Computed values

The (13$\bar{1}$) face of monoclinic SnGe$_4$O$_9$ (C2) was studied in r2SCAN meta-GGA (remark: may be polar), where its surface energy equals 0.84 J/m².
Within r2SCAN meta-GGA, the (001) face of reidite (ZrSiO$_4$) (I4$_1$/a) is found to have a surface energy of 1.15 J/m².
Within r2SCAN meta-GGA, the (112) face of orthorhombic W$_2$NbB$_4$ (Immm) is found to have a surface energy of 2.19 J/m².
The (310) face of tetragonal Ga$_2$Pt$_4$Ca (P4$_2$/mnm) was studied in r2SCAN meta-GGA, where its surface energy equals 1.52 J/m².
Within r2SCAN+rVV10, the (100) face of orthorhombic SnSiSe$_2$ (Pmc2$_1$) is found to have a surface energy of 0.42 J/m².
Within r2SCAN meta-GGA, the (111) face of cubic CdPt$_3$ (Pm$\bar{3}$m) is found to have a surface energy of 1.36 J/m².
Within r2SCAN meta-GGA, the (112) face of orthorhombic RhPt$_{31}$S$_{32}$ (Immm) is found to have a surface energy of 1.25 J/m².
Within r2SCAN meta-GGA, the (110) face of tetragonal SnCaSe$_2$ (P4/mmm) is found to have a surface energy of 0.33 J/m².
Within r2SCAN meta-GGA, the (110) face of cubic AgCs (Pm$\bar{3}$m) is found to have a surface energy of 0.16 J/m².
Within r2SCAN meta-GGA, the (10$\bar{1}$1) face of rhombohedral CaSr$_8$Ba$_7$O$_{16}$ (R$\bar{3}$m) is found to have a surface energy of 0.77 J/m².
The (14$\bar{5}$0) face of rhombohedral Fe$_{12}$Tc (R$\bar{3}$) was studied in r2SCAN meta-GGA, where its surface energy equals 2.60 J/m².
Within r2SCAN meta-GGA, the (10$\bar{1}$1) face of hexagonal Mg$_{16}$Sr$_3$ (P6$_3$/mmc) is found to have a surface energy of 0.70 J/m².
The (001) face of tetragonal Ti$_4$N$_5$ (I4/m) was studied in r2SCAN meta-GGA, where its surface energy equals 1.28 J/m².
The (110) face of monoclinic Ta$_{12}$Bi$_3$SbO$_{36}$ (Cm) was studied in r2SCAN meta-GGA, where its surface energy equals 1.03 J/m².
The (211) face of tetragonal Au$_2$Mg (I4/mmm) was studied in r2SCAN meta-GGA, where its surface energy equals 0.96 J/m².
Within r2SCAN meta-GGA, the (211) surface of SrRh4Zn8 (I4/mmm) is found to have a surface energy of 1.34 J/m².
Within r2SCAN meta-GGA, the (201) face of monoclinic SrCaMgB$_2$O$_6$ (Cm) is found to have a surface energy of 0.97 J/m².
The (001) face of trirutile WCr$_2$O$_6$ was studied in r2SCAN meta-GGA, where its surface energy equals 1.62 J/m².
The (100) surface of La3InTe6 (Pnnm) was studied in r2SCAN meta-GGA, where its surface energy equals 0.49 J/m².
The (112) face of triclinic SrSi$_2$B$_2$O$_8$ (P$\bar{1}$) was studied in r2SCAN+rVV10, where its surface energy equals 0.97 J/m².
The (001) surface of Sc7Co2Te2 (Imm2) was studied in r2SCAN meta-GGA, where its surface energy equals 0.98 J/m².
The (210) face of triclinic Ga$_{31}$YO$_{48}$ (P1) was studied in r2SCAN meta-GGA, where its surface energy equals 1.33 J/m².
The (311) face of orthorhombic TiSiO$_4$ (Cmmm) was studied in r2SCAN meta-GGA, where its surface energy equals 1.01 J/m².
The (011) surface of CaNi2Al5 (Immm) (no spin) was studied in r2SCAN meta-GGA, where its surface energy equals 1.53 J/m².
The (101) face of monoclinic Zn$_3$Se$_2$S (Cc) was studied in r2SCAN meta-GGA, where its surface energy equals 0.46 J/m².
The (105) surface of La5As4Te (Immm) was studied in r2SCAN+rVV10, where its surface energy equals 0.75 J/m².
Within r2SCAN meta-GGA, the (110) face of orthorhombic LaSi$_2$P$_6$ (Cmc2$_1$) (remark: may be polar) is found to have a surface energy of 0.91 J/m².
Within r2SCAN meta-GGA, the (001) surface of NaBaMn4As4 (P4/mmm) is found to have a surface energy of 0.35 J/m².
The (011) face of orthorhombic Zn$_5$Pd$_4$La$_2$ (Fmmm) was studied in RPBE, where its surface energy equals 0.88 J/m².
The (30$\bar{3}$1) face of hexagonal V$_3$AsTe$_3$ (P6$_3$/m) was studied in r2SCAN meta-GGA, where its surface energy equals 0.64 J/m².
The (110) face of tetragonal AlRu$_4$Ge$_3$ (P4/mmm) was studied in r2SCAN meta-GGA, where its surface energy equals 1.69 J/m².
The (20$\bar{1}$) face of monoclinic Pd$_3$SrP$_2$ (C2/m) was studied in RPBE, where its surface energy equals 0.65 J/m².